Si(nPr)(OMe)3 adsorbed on bare Co(0001), not dissociated, surface concentration 0.68E14 cm-2
functional: r²SCAN+rVV10
shortest O-Co bond length between adsorbate and surface: 2.16 Å
largest Δr(Si–O) upon adsorption: 0.034 Å
largest Δr(C–O) upon adsorption: 0.027 Å